Computed values

pseudocubic P4Si3 (P-43m) / r2SCAN+rVV10 / volume per atom 18.6 Å³ per atom
Nb2O7Ti (P1), (001) slab / r2SCAN meta-GGA / E_surf 0.63 J/m2
PbTi7O16 (P1) / r2SCANh / enthalpy of formation -3.03 eV atom⁻¹
NbO4Sc (C2/c) / r2SCAN meta-GGA (remark: without LO-TO splitting) / highest Γ-point phonon frequency 808 cm^-1
CeO8PbV2 (I-4) / r2SCAN+U / G-modulus 44 GPa / Young's modulus E 117 GPa
HfO6Ti2 (C2/m), (001) slab / r2SCAN+rVV10 / E_surf 1.24 J/m2
N2WY (P-1) / HSE06 hybrid DFT / calculated band-gap energy 0.40 eV
Hf3MgN4 (R-3m) / r2SCAN meta-GGA / calculated density 11.25 g/cm^3 / E_compound − E_competing phases 53 meV/atom / E_coh 6.82 eV atom⁻¹ / D(EF) 0.20 per eV per atom
BaRuP (P4/nmm) / r2SCAN meta-GGA / G-modulus 20 GPa / Young's modulus E 52 GPa
MgSe4Sr3 (P4/mmm) / HSE06 hybrid DFT / calculated minimum vertical gap between the valence and conduction bands 2.78 eV
CaIn2P2 (P63/mmc), neutral missing indium atom, In-rich / r2SCAN+rVV10 / energy of formation 2.85 eV
ordered GeTe0.25S0.75 (P-1) / r2SCAN+D4 / B0 25 GPa
CeAgZnAs2 (P3m1) / r2SCAN+rVV10 / volume per atom 22.1 Å³ per atom
CuFSSr (P4/nmm) / r2SCAN meta-GGA / total magnetic moment per atom 0.00 μ_B/atom
CoFe4 (I4/mmm) / r2SCAN, with the LDA for the positron / perfect-crystal positron annihilation lifetime 99.4 ps
CaBi2O4 (C2/m) / HSE06 hybrid DFT / calculated band-gap energy 2.87 eV